{"formula": "CuAgI₂", "sg": "P-4m2", "xc": "hybrid DFT (HSE06)", "calculated least direct gap [eV]": 2.40}
{"formula": "Mn⁴⁺ in K₂SiF₆ compressed to 8 GPa", "xc": "VASP and PySCF (embedded CASSCF)", "⁴T2 absorption [eV]": 2.762, "Stokes shift of ⁴T2 [eV]": 0.354, "emission energy [eV]": 2.408}
{"formula": "AgLiF₆", "sg": "R-3", "xc": "r2SCAN+rVV10", "volume [Å³ per atom]": 11}
{"formula": "H|Si3|Br at −2.5% strain with 8×10¹² holes per cm²", "xc": "DFT (r2SCAN)", "Stark shift of the gap [meV]": -58}
{"formula": "Gd₂CH₂", "sg": "P-3m1", "xc": "DFT (r2SCAN)", "share of the equilibrium shape on {0001} [%]": 35}
{"formula": "Zn₃S₂F₂", "sg": "C2/c", "xc": "r2SCAN+rVV10", "density [g/cm³]": 4.35, "cohesive energy [eV/atom]": 3.49}
{"formula": "MgRb₂SiTe₄", "sg": "I-42m", "xc": "the study of doping limits (r2SCAN, against HSE06's band edges)", "n-type doping limit below the conduction-band bottom [eV]": 0.82}
{"formula": "Cu₂O doped to 10^18 cm⁻³ with nitrogen and grown at 900 °C with the anion chemical potential a fraction 0.4 of the way from the anion-poor to the anion-rich limit", "xc": "Our DFT code (r2SCAN)", "log10 of the compensating charge per cm³": 16.24}
{"formula": "surface of H₃C–Si(O)(O)–CH₂–Si–OH dimers strained by +0.5%", "xc": "DFT-PBE", "strain and crowding energy [eV per dimer]": 0.94, "ionisation energy [eV]": 3.73}
{"formula": "CsCl-type MgLi", "case": "face: (1 0 0)", "xc": "DFT (r2SCAN)", "share of the equilibrium shape on {100} [%]": 27}
{"formula": "3C-SiC:NV⁻ (side Sn, back Sn+Sn, strain ε = (+1.3%, +1.3%, 0%))", "xc": "Our DFT code (PBE, 216 sites)", "zero-field splitting D [MHz]": 970.1, "rhombic splitting E [MHz]": 61.3}
{"formula": "Ni₂MgY₂", "sg": "P4/mbm", "xc": "DFT (r2SCAN)", "formation energy [eV per atom]": -0.3}
{"formula": "Rh₃CaB₂", "sg": "P6/mmm", "xc": "DFT (r2SCAN)", "formation energy [eV per atom]": -0.7}
{"formula": "Sn₃NiK", "sg": "I4mm", "xc": "r2SCAN+rVV10", "volume [Å³ per atom]": 25}
{"formula": "TaNa₃Te₄", "sg": "P-43m", "xc": "r2SCAN+rVV10", "volume [Å³ per atom]": 52}
{"formula": "HfVCrGa4", "sg": "I-4m2", "xc": "DFT (r2SCAN)", "density [g/cm³]": 8.61, "energy above competing phases [meV/atom]": 42, "cohesive energy [eV/atom]": 4.02, "states at Fermi level [per eV per atom]": 0.68}
{"formula": "NiSmGe", "sg": "Pnma", "xc": "DFT-PBEsol", "density [g/cm³]": 8.72, "states at Fermi level [per eV per atom]": 0.80}
{"formula": "polar HfO₂ with an O3c vacancy next to Al (Δμ(O) = −4 eV)", "xc": "hybrid DFT (HSE06)", "depth of the first electron [eV]": 1.74, "relaxation energy of the first electron [eV]": 1.18, "binding energy [eV]": 1.33}
{"formula": "MoRe2Se4", "sg": "P-1", "xc": "hybrid DFT (HSE06)", "calculated least direct gap [eV]": 1.89}
{"formula": "Cu₄KS₃", "sg": "P4/mmm", "xc": "DFT (r2SCAN)", "density [g/cm³]": 4.68, "energy above competing phases [meV/atom]": 3, "cohesive energy [eV/atom]": 3.68, "states at Fermi level [per eV per atom]": 0.42, "experiment": "density = 4.565 g/cm³ (tetragonal, X-ray density)"}
{"formula": "PdAgAu", "sg": "Imm2", "xc": "DFT (r2SCAN)", "shear modulus [GPa]": 40, "Young's modulus [GPa]": 110}
{"formula": "ZnF₂", "sg": "I-42d", "xc": "r2SCAN+U, scaled to measurement", "energy of Mn²⁺'s emission from r2SCAN+U [eV]": 2.14}
{"formula": "LuRbSe₂", "sg": "R-3m", "xc": "the study of doping limits (r2SCAN+rVV10, against HSE06's band edges)", "p-type doping limit above the valence-band top [eV]": -0.68, "n-type doping limit below the conduction-band bottom [eV]": -0.77}
{"formula": "Pd2Pt2SeS3", "sg": "P-4m2", "xc": "r2SCAN+rVV10", "density [g/cm³]": 8.42, "energy above competing phases [meV/atom]": 29, "cohesive energy [eV/atom]": 4.58, "states at Fermi level [per eV per atom]": 0.06}
{"formula": "Sr2ZnF6", "sg": "C2/c", "xc": "r2SCAN+U, scaled to measurement", "energy of Mn²⁺'s emission from r2SCAN+U [eV]": 2.11}
{"formula": "SnHfBr₆", "sg": "R-3", "case": "neutral V_{Br}", "xc": "r2SCAN+rVV10", "change of the net moment by a vacancy [μB]": 0.00}
{"formula": "Al₆Ca", "sg": "P4₂/mnm", "xc": "DFT (r2SCAN)", "magnetic moment [μB per atom]": 0.0}
{"formula": "InAu₃Sc₄Ba(001) surface", "sg": "P4/nmm", "xc": "DFT (r2SCAN)", "surface energy [J/m²]": 0.2}
{"formula": "threefold-coordinated F in 2 nm HfO₂ on 1.43 nm SiO₂ with a −0.2 V dipole", "xc": "HSE06 trap levels in a multiphonon trap-assisted tunnelling and Tsu-Esaki device model", "log10 of the gate leakage in A/cm²": -3.11}
{"formula": "PbCu₂La₂", "sg": "P4/mbm", "xc": "DFT (r2SCAN)", "density [g/cm³]": 8.22, "energy above competing phases [meV/atom]": 90, "cohesive energy [eV/atom]": 4.09, "states at Fermi level [per eV per atom]": 0.55}
{"formula": "CdAgSb₂O₇", "sg": "R3m", "xc": "DFT (r2SCAN)", "remark": "the magnetic order is undecided", "largest atomic moment [μB]": 0.59, "magnetisation [T]": 0.04, "lead of parallel spins over the best other order [meV per magnetic atom]": -16}
{"formula": "BeCaF₄", "sg": "I4₁/a", "xc": "r2SCAN, with faces that a learned potential relaxed and DFT didn't", "formation energy of a 5 nm particle, from slabs that a learned potential relaxed and DFT didn't [eV per atom]": -3.830}